First-principles data

When an O atom (bonded to 3 In; 2.72 Å from the defect) at an O vacancy holding one H (charge +1; as H on metal; the missing O was bonded to 3 In and 1 Zn; nearest metals Zn at 1.8 Å, In at 2.1 Å, In at 2.3 Å, In at 2.6 Å and In at 3.4 Å) in amorphous indium zinc oxide with an atomic In:Zn ratio of 2:1 is calculated with DFT-r2SCAN (remark: such values missed their lab check; a learned potential made the glass), the oxygen-17 quadrupolar coupling C_Q is -4.19 MHz and the electric-field-gradient (EFG) asymmetry η is 0.74.

When an O atom (bonded to 2 Ga and 1 Zn; 2.91 Å from the defect) at an O vacancy holding one H (charge -1; as H on metal; the missing O was bonded to 2 In and 1 Ga; nearest metals Ga at 1.7 Å, In at 1.9 Å, Ga at 3.3 Å, Zn at 3.6 Å and In at 3.7 Å) in underdense amorphous InGaZnO4 of density 4.75 g/cm³ is calculated with HSE06 on r2SCAN geometries (remark: such values missed their lab check; a learned potential made the glass; it may ionize in a larger cell; metals trap two of the electrons, and in HSE06 such forms are almost never as stable as charge +1; the sign means little, as η is near 1), the oxygen-17 quadrupolar coupling C_Q is -4.92 MHz.

When an O atom (bonded to 1 In and 3 Zn; 3.41 Å from the defect) at interstitial H (charge -1; as H on metal; nearest metals Zn at 1.7 Å, In at 1.8 Å, In at 2.7 Å, Zn at 3.3 Å and In at 3.4 Å) in amorphous oxide with a metal composition of In:Ga:Zn = 1:3:6 is calculated with HSE06 on r2SCAN geometries (remark: such values missed their lab check; a learned potential made the glass; usually not the lowest form at this charge), the oxygen-17 quadrupolar coupling C_Q is -2.04 MHz.

When an O atom (bonded to 4 In at 2.11 to 2.32 Å) in amorphous In-Ga oxide (In:Ga = 3:1) (defect-free, quenched sample 4) is calculated with DFT-r2SCAN (remark: such values missed their lab check; a learned potential made the glass), the oxygen-17 quadrupolar coupling C_Q is -1.50 MHz and the electric-field-gradient (EFG) asymmetry η is 0.71.

We ran HSE06 on r2SCAN geometries on an O atom (bonded to 1 In, 1 Ga and 2 Zn; 3.90 Å from the defect) at interstitial H (charge -1; as a hydroxyl; nearest metals Zn at 2.4 Å, Zn at 2.5 Å, In at 2.6 Å, In at 2.6 Å and In at 2.7 Å) in amorphous oxide with a metal composition of In:Ga:Zn = 2:1:3 (remark: such values missed their lab check; a learned potential made the glass; metals trap two of the electrons, and in HSE06 such forms are almost never as stable as charge +1; includes a lasting rearrangement of the glass) and found that its oxygen-17 quadrupolar coupling C_Q is 2.24 MHz.

When an O atom (bonded to 2 In, 1 Ga and 1 Zn at 1.94 to 2.23 Å) in amorphous oxide with a metal composition of In:Ga:Zn = 3:1:1 (undefected host, quenched structure no. 3) is calculated with r2SCAN with semicore states (remark: such values missed their lab check; a learned potential made the glass), the oxygen-17 quadrupolar coupling C_Q is 1.63 MHz.

When an O atom (bonded to 2 In and 2 Zn; 3.29 Å from the defect) at interstitial H (charge +1; as a hydroxyl; nearest metals Zn at 2.3 Å, Zn at 2.5 Å, In at 2.6 Å, Zn at 2.9 Å and In at 2.9 Å) in amorphous indium zinc oxide with an atomic In:Zn ratio of 1:1 is calculated with DFT-r2SCAN (remark: such values missed their lab check; a learned potential made the glass), the oxygen-17 quadrupolar coupling C_Q is 3.49 MHz and the electric-field-gradient (EFG) asymmetry η is 0.35.